{"compound": "a 6-atom Ni cluster on α-cristobalite SiO2(101) with 2.4 OSiMe3 and 2.4 OH per nm²", "system": "lowest form found, unreacted with the surface", "method": "HSE06+D3(BJ)//r²SCAN+rVV10", "remark": "the same calculation in r2SCAN+rVV10 missed its lab check; may include a change of the surface itself; an atom lies within the surface; rests on an intact structure that is metastable against reacting with the surface; the program warned about an electronic state", "Eb = (E_slab + n E_atom − E_cluster/slab)/n [eV]": 1.95, "dissociation energy into adsorbed 4-atom and 2-atom clusters [eV]": 1.51}
{"compound": "aqueous-phase reaction of OH⁻ with Si(OH)3-SiH2SiH3 (Si cluster model) that breaks the Si-Si bond", "system": "with 3 extra explicit water molecules and 1 M etchant, via an associative route", "method": "ωB97M-V/SMD//B3LYP-D4", "remark": "this method missed its lab check", "relative Gibbs energy of the post-reaction complex (25 °C, separated reactants as zero) [kJ mol⁻¹]": -116.9}
{"compound": "vanadium disilicide (VSi2)", "space_group": "P6222", "system": "C_i defect, most favorable position, C surrounded by 4 Si and 4 V atoms, supplied by CH4 decomposition with H2 evolution", "method": "RPBE on rescaled r²SCAN geometries", "remark": "not checked against measurements", "dissolution energy neglecting zero-point vibrations [eV]": 4.18, "solution energy including r2SCAN zero-point energy [eV]": 3.63}
{"compound": "NiSi", "space_group": "Pnma", "system": "As-N pair (As on Si's site and N off-centre on a vacant Ni site), MnP type structure, 96-site supercell, 3.21 Å apart, on lattice sites 3.93 Å apart, sharing 1 host neighbour, N beside 3 Si and 1 Ni", "method": "DFT-r2SCAN", "remark": "not checked against measurements; may include binding to the vacancy beside N; the interaction reaches far, so further shells and periodic images may matter", "pair binding energy (positive when binding is favorable) [eV]": 0.145}
{"compound": "reaction Al(dmap)* → Al* + dmap* on Al-terminated NiAl(100)", "system": "dmap: 1-dimethylamino-2-propoxide", "method": "r²SCAN+rVV10//rev-vdW-DF2", "remark": "this method puts whole depositions too far uphill", "energy change of the surface reaction, each species adsorbed on its own [eV]": -0.33}
{"compound": "reaction Ru(dmbd)(CO)3* → Ru(CH3C(CH2)C(CH2)CH2)(CO)3* + H* on Ru(10-15) precovered with 1.2 dmbd per nm²", "system": "1.69 nm² cell, dmbd: 2,3-dimethylbutadiene", "method": "rev-vdW-DF2", "remark": "this method missed its lab check on clean surfaces' barriers", "apparent activation energy relative to the gas-phase reactant [eV]": -3.47}
{"compound": "carbon (C)", "space_group": "Fd-3m", "system": "W_C defect, net charge -1, 1 unpaired e⁻, 1E20 defects/cc, free-carrier scattering omitted", "method": "r²SCAN + T-matrix and Boltzmann transport", "remark": "this method missed its lab check on dopants that give free carriers; leaves out scattering by the defect's spin or reorientation; rough, as its electronic state depends on the k-points; the force constants are rough", "phonon thermal conductivity kph at 300 K for a Casimir length of 20 nm [W m⁻¹ K⁻¹]": 59.8, "phonon thermal conductivity kph at 300 K for a Casimir length of 100 nm [W m⁻¹ K⁻¹]": 152, "phonon thermal conductivity kph at 300 K for a Casimir length of 1000 nm [W m⁻¹ K⁻¹]": 262}
{"compound": "gallium arsenide (GaAs)", "space_group": "F-43m", "system": "Cr substituting for Ga at an undissociated screw dislocation, Burgers vector 1/2⟨110⟩, line along ⟨110⟩, core structure: glide set, reconstructed with a double period, one defect per 16.0 Å of line", "method": "HSE06 on r²SCAN geometries", "remark": "not checked against measurements", "most stable charge state at the dislocation core with the Fermi level at mid-gap [e]": -1, "most stable charge state in the bulk with the Fermi level at mid-gap [e]": -1, "(0/-1) transition level above the bulk valence band maximum for the defect at the dislocation core [eV]": 0.39, "+1/0 charge-state transition energy in the bulk crystal, away from the dislocation, referenced to the bulk valence band edge [eV]": 0.09, "0/-1 charge-state transition energy in the bulk crystal, away from the dislocation, referenced to the bulk valence band edge [eV]": 0.62}
{"compound": "OH-terminated amorphous HfO2 (6.7 OH nm⁻²)", "system": "O atom (in C9H21O3Ti; bonded to C and Ti; accepting an H bond from O; one of 2 alike) of the adsorbed product of the step O-H* + Ti(OiPr)4 → O-Ti(OiPr)3* + iPrOH, surface coverage 0.84 nm⁻²", "method": "HSE06 ΔSCF on r²SCAN+rVV10 geometries", "remark": "not checked against measurements; one small patch, and a learned potential made the glass; the product may have lower forms", "O 1s CLS relative to the O bonded to C and Ti in gas-phase titanium(IV) isopropoxide, Ti(OiPr)4 [eV]": -1.01}
{"compound": "H3PO4-assisted hydrolysis of the Si–O bond in Si(OH)F2-OH in water", "system": "with 3 extra explicit water molecules and 1 M etchant, via an associative route", "method": "r²SCAN-D4/SMD//B3LYP-D4", "remark": "this method missed its lab check; a structure keeps a stray imaginary mode", "Gibbs free energy of the reactant complex relative to the separated reactants at 25 °C [kJ mol⁻¹]": 1.9, "ΔG of the second intermediate vs. separated reactants (adduct, 25 °C) [kJ mol⁻¹]": 28.6}
{"compound": "magnesium oxide (MgO)", "space_group": "Fm-3m", "system": "Hg_Mg defect, charge -1, spin 1/2, about Oh symmetry, nucleus: Mg with 6 O at 1.93 to 2.13 Å, 4.29 Å from the atom with the most spin, mean of 6 alike", "method": "r²SCAN on HSE06 geometries", "²⁵Mg quadrupolar coupling constant CQ [MHz]": -11.0, "spin density integrated over the atom's Voronoi cell [electrons]": 0.007}
{"compound": "amorphous In-Zn oxide (In:Zn = 1:2)", "system": "H atom (of a hydroxyl; nearest O at 1.000 and 1.74 Å; its O has Zn at 1.92 Å (which has 4 O), Zn at 2.04 Å (4 O), In at 2.35 Å (6 O)) at interstitial H (charge -1; as a hydroxyl; nearest metals Zn at 2.3 Å, Zn at 2.4 Å, In at 2.8 Å, Zn at 3.0 Å and In at 3.0 Å)", "method": "DFT-r2SCAN", "remark": "such values missed their lab check, which had only other elements; a learned potential made the glass; it may ionize in a larger cell; metals trap two of the electrons, and in HSE06 such forms are almost never as stable as charge +1", "²H quadrupolar coupling constant (C_Q) [MHz]": 0.196, "electric field gradient asymmetry parameter": 0.06}
{"compound": "titanium disilicide (TiSi2)", "space_group": "Cmcm", "system": "Ga_Si defect, lowest-energy inequivalent site", "method": "DFT-r2SCAN", "remark": "not checked against measurements", "heat of solution of gallium (references: bulk Ga and bulk Si) [eV]": -0.03}
{"compound": "amorphous Ga-Zn-O with Ga:Zn = 5:1", "system": "O atom (bonded to 3 Ga at 1.88 to 1.90 Å), defect-free, melt-quenched sample 3", "method": "HSE06 on r²SCAN geometries", "remark": "such values missed their lab check; a learned potential made the glass", "¹⁷O C_Q [MHz]": 5.72}
{"compound": "ZrO2(-111) (monoclinic, clean surface)", "system": "ordered monolayer of the carboxylic acid C7HF5O2 (R-COOH → RCOO* + H*, R = pentafluorophenyl, H* on a surface anion), 2.25 molecules/nm², 1 per cell", "method": "BEEF-vdW on rev-vdW-DF2 geometries", "remark": "this kind of calculation missed its lab check; such changes were mostly too negative", "surface-dipole contribution to the work function change on coating (vacuum-level step, no band bending) [eV]": -0.29}
{"compound": "CuAu-type In0.5Ga0.5As", "system": "V_As–Si_Ga pair, In/Ga ordered on alternating (001) planes (real alloy mostly random), charge state 0, Cs symmetry", "method": "HSE06 at r²SCAN's lattice", "Si–As separation averaged over 3 neighbours of the defect's silicon atom (64-site supercell, single-k-point sampling) [angstrom]": 2.468}
{"compound": "bcc iron", "system": "Pt_Fe defect", "method": "DFT-PBEsol", "solute local moment [μ_B]": 0.5, "defect-induced change in total magnetic moment [μ_B]": 0.2}
{"compound": "TS for the homogeneous vapor-phase exchange of ligands that converts InCl3 and BBr3 into InBrCl2 and BBr2Cl", "system": "step 1 of 2 on the singlet surface", "method": "ωB97X-D3(BJ)", "d(B–Cl) for the bond formed by the reaction [angstrom]": 2.57, "B-Cl Mayer bond order (bond formed by the reaction)": 0.30}
{"compound": "amorphous Ga-Zn-O with Ga:Zn = 1:2", "system": "O atom (neighbours Zn at 1.93 Å (which has 4 O), Zn at 1.94 Å (4 O), Zn at 1.96 Å (4 O), Zn at 2.05 Å (5 O); 2.56 Å from the defect) at an O vacancy (charge 0; the missing O was bonded to 1 Ga and 3 Zn; nearest metals Ga at 1.4 Å, Zn at 1.6 Å, Zn at 2.2 Å, Zn at 2.3 Å and Zn at 3.2 Å)", "method": "DFT-r2SCAN", "remark": "not checked against measurements; a learned potential made the glass; with the core hole its sign may differ", "initial-state chemical shift of the O 1s binding energy from its mean in the defect-free film [eV]": -0.02, "change in the atom's initial-state O 1s binding energy on introducing the defect [eV]": 0.44}
{"compound": "hafnium carbide (HfC)", "space_group": "Fm-3m", "system": "Pd diffusing by the vacancy mechanism, on the C sublattice, in a pair with one C vacancy", "method": "PBEsol on r²SCAN geometries", "remark": "not checked against measurements", "solute–vacancy binding energy (positive = attractive) [eV]": 0.19}
{"compound": "transition state of the gas-phase reaction Hf(MeCp)2(CH3)2 + SiF(OH)(OSiH3)2 → Hf(OSiF(OSiH3)2)(MeCp)(CH3)2 + MeCpH", "system": "singlet path; second reactant: a molecular model of a silanol beside a fluoride; surface modeled: silica; MeCpH: 1-methylcyclopentadiene", "method": "ωB97X-D3(BJ)", "forming H–C bond length [angstrom]": 1.41, "Mayer bond order (MBO) of the H–C bond being formed": 0.47}
{"compound": "Ta solute at the Σ3 (112)[1-10] STGB in fcc Ir", "system": "areal solute density 1/0.72 nm⁻²", "method": "DFT-r2SCAN", "remark": "not checked against measurements", "ΔE_seg,FS from substitutional bulk Ir, minimum-energy site on either fracture surface, negative if bound [eV]": -0.23}
{"compound": "interstitial hydrogen in amorphous InGaZnO4 quenched at 270 K/ps", "system": "average of all samples", "method": "DFT-r2SCAN", "remark": "a learned potential made the glass; the activation energy is too high, to judge by measurements", "long-range migration barrier from the lowest-energy site, charge state +1 [eV]": 1.33}
{"compound": "protonolysis reaction Si(CH3)(OCH3)3(g) + CH3OH(g) → Si(OCH3)4(g) + CH4(g)", "method": "transition-state theory with Eckart tunneling on r²SCAN-D4//ωB97X-D3(BJ)", "remark": "the same calculation in ωB97M-V missed its lab check on rates", "log10 k at 100 °C (high-pressure limit, k in cm³ molecule⁻¹ s⁻¹)": -35.9, "log10 k at 200 °C (high-pressure limit, k in cm³ molecule⁻¹ s⁻¹)": -31.7, "log10 k at 300 °C (high-pressure limit, k in cm³ molecule⁻¹ s⁻¹)": -28.8, "log10 k at 400 °C (high-pressure limit, k in cm³ molecule⁻¹ s⁻¹)": -26.8}
{"compound": "aqueous-phase reaction of HF2⁻ with Si(SiH3)F2-SiH3 (Si cluster model) that breaks the Si-Si bond", "system": "with 6 extra explicit water molecules and 1 M etchant, via an associative route", "method": "ωB97M-V/SMD//B3LYP-D4", "remark": "this method missed its lab check; the change with temperature is unreliable; rough, as its top isn't a saddle; B3LYP-D4 and ωB97M-V disagree, so the saddle may be misplaced", "Gibbs free energy barrier at 80 °C (largest rise from the reactants or any preceding minimum) [kJ mol⁻¹]": 51.4, "log10 of the Eyring rate constant per bond (s⁻¹) at 80 °C and 1 M etchant": 5.3}
{"compound": "reaction Al(C2H5)3Cl* + ZrCpCl2* → Zr(C2H5)CpCl2* + Al(C2H5)2Cl* on Al-terminated D023-ZrAl3(110)", "method": "rev-vdW-DF2", "remark": "further bonds break past the saddle", "stretched Al-C bond length in the TS geometry (bond breaking) [angstrom]": 2.56, "transition-state C–Zr distance for the bond being formed [angstrom]": 2.49, "rigid-slab imaginary frequency at the first-order saddle point, given as a positive number [cm^-1]": 54, "net Bader charge on the adsorbate in the activated complex [e]": -1.14, "ZPE correction to the forward barrier [eV]": 0.03}
{"compound": "amorphous In-Zn-O with In:Zn = 2:1", "system": "O atom (bonded to 1 In and 3 Zn at 1.94 to 2.23 Å), defect-free, melt-quenched sample 6", "method": "HSE06 on r²SCAN geometries", "remark": "such values missed their lab check; a learned potential made the glass", "¹⁷O C_Q [MHz]": -2.27}
{"compound": "an extra F atom in amorphous W4N", "system": "in one cell, at the highest saddle of the easiest endless path, with nearby atoms W 2.03, W 2.05, W 2.38 Å away, without zero-point energy", "method": "DFT-r2SCAN", "remark": "not checked against measurements; for H in metallic glasses such barriers are mostly above the measured ones; a learned potential made the glass", "overall activation barrier per atom for permeation from F2 in the gas phase [eV]": 0.06}
{"compound": "wurtzite gallium nitride", "system": "Sc_Ga–Li_Ga pair, charge 0, spin 1, about Cs symmetry, nucleus: Sc with 4 N at 2.02 to 2.11 Å, part of the defect, 4.61 Å from the atom with the most spin", "method": "DD-PBE0 on HSE06 geometries", "spin density integrated over the atom's Voronoi cell [electrons]": 0.008}
{"compound": "gaseous GeH2BrSiBr3", "method": "ωB97X-D3(BJ)", "net dipole moment [D]": 1.52}
{"compound": "the gas-phase ligand exchange ReCl5 + SiH2I2 → ReCl4I + SiH2ClI", "method": "PBE0-D3(BJ)//ωB97X-D3(BJ) (ωB97X-V for some structures)", "remark": "not checked against measurements; strong spin-orbit coupling is left out", "ΔH‡(298 K) relative to separated reactants on the triplet surface [kJ mol⁻¹]": 41.0}
{"compound": "As2Se3", "space_group": "C2/m", "system": "interstitial Au", "method": "DFT-HSE06", "remark": "a lower state may be missing; spin-orbit coupling matters here, and is left out; less sure for a partly filled d or f shell; a charge may not be stable; this method missed its lab check", "charge-state transition level (3+/1+) referenced to the VBM [eV]": 0.09, "charge-state transition level (3+/1+) under the CBM [eV]": 0.93}